amorphous In-Ga mixed oxide with a molar In-to-Ga ratio of 1:2, Ga atom (bonded to 5 O; 2.74 Å from the defect) at interstitial H (charge -1; as a hydroxyl; nearest metals Ga at 2.4 Å, Ga at 2.5 Å, Ga at 2.7 Å, Ga at 2.8 Å and In at 3.2 Å)
functional: LAK on r2SCAN geometries
remark: such values missed their lab check; a learned potential made the glass; it may ionize in a larger cell; metals trap two of the electrons, and in HSE06 such forms are almost never as stable as charge +1
⁷¹Ga quadrupolar coupling constant C_Q: 21.0 MHz

F-for-O substitution in amorphous Ga-Zn oxide with 1 Ga to every 5 Zn, 4-site average, replaced O surrounded by 1 Ga and 3 Zn
functional: HSE06
remark: a learned potential made the glass; not checked against measurements; some of its traps are shallow in r2SCAN, and may ionise in a larger cell
trap depth Ec − Et (+/−): -0.38 eV

B1-phase Al0.67Sc0.33N with Ca occupying 2.08% and Ti occupying 2.08% of cation sites, zero stress, one Al30Sc16TiCaN48 special quasirandom structure (SQS)
functional: r2SCAN+rVV10
cell volume divided by the number of cation sites: 18.99 Å^3

chlorotrimethylsilane on the bare GaSb(110) surface, coverage 0.63 × 10¹⁴ cm⁻², molecular state
functional: ωB97M-V//r2SCAN+rVV10
remark: the same calculation in r2SCAN+rVV10 missed its lab check
adsorption energy (negative if bound): -0.68 eV

zinc-blende GaP (F-43m), Cd on Ga's site next to Si on Ga's site, charge 0, Cs symmetry, local vibrational mode: the 2nd highest of 3
functional: r²SCAN
²⁸Si→³⁰Si isotope shift of the harmonic frequency for the defect's Si atom: -8.3 1/cm

Al/Ru-terminated RuAl(110) with one Ru atom 4.2 Å below the surface replaced by Zr
functional: rev-vdW-DF2
remark: this method missed its lab check on pure metals
E_sub (Zr replacing Ru, solid Zr and Ru as references): 0.32 eV

tetragonal rutile tin(IV) oxide, cobalt incorporated on the tin sublattice, charge +1, spin 1, about C2v symmetry, nucleus: O with 1 Co at 1.99 Å and 2 Sn at 2.28 Å, 1.99 Å from the atom with the most spin
functional: r2SCAN on HSE06 geometries
remark: the ground state is unsure; in a test radical the isotropic part was over 25% off the all-electron value
a_iso(¹⁷O): -37.3 MHz
anisotropic part b of the ¹⁷O hyperfine interaction (A∥ = a_iso + 2b): -47.3 MHz

interstitial F in a stack of amorphous HfO2 between TiN(001) electrodes, 2.2 Å inside the electrode from interface 1, 8.6×10¹³ per cm²
functional: r²SCAN
remark: one site in one model; the defect moves or rebonds away from this site; only metastable here; not checked against measurements
E_f at the electrode's EF (F2 molecule reference): 1.64 eV

the gas-phase protolysis Cu(acac)2 + HN(CH3)2 → Cu(N(CH3)2)(acac) + Hacac, Hacac: acetylacetone (enol), acac: acetylacetonate
functional: PBE0-D3(BJ)//ωB97X-D3(BJ)
remark: the same calculation in ωB97M-V missed its lab check on activation energies; the saddle lies below the separated products
enthalpy of the doublet transition state relative to the separated reactants at 298 K: 69.2 kJ/mol

reaction Mo(CH2CHCH2)Cp(CO)2* + O* → MoCp(CO)2* + CH2CH(CH2)O* on Mo(110) precovered with 9.1 O per nm², slab cell with a surface area of 1.75 nm²
functional: r2SCAN+rVV10//rev-vdW-DF2
remark: the same calculation in rev-vdW-DF2 missed its lab check on clean surfaces' barriers; the barrier may be too high, as the path starts above the reactants' lowest state; the layer rearranges into a higher form than its reference, and a lower one may exist; the barrier may be too low, as DFT didn't follow the whole path; DFT didn't follow the whole path
activation barrier from reactants adsorbed at infinite separation: 2.18 eV

interstitial Ir in amorphous Ta2O5, total charge +3, sample mean over the set of cells
functional: r2SCAN+rVV10 on r2SCAN geometries
remark: not checked against measurements; a learned potential made the glass; may be too low, as a lower state was found
migration barrier over 10 Å from the lowest-energy site: 2.75 eV

divanadium nitride (P-31m), cadmium incorporated on the nitrogen sublattice, energetically preferred site among the inequivalent ones
functional: optB86b-vdW on r2SCAN geometries
remark: not checked against measurements
defect formation energy of dissolved Cd, chemical potentials set by bulk Cd and N2: 9.46 eV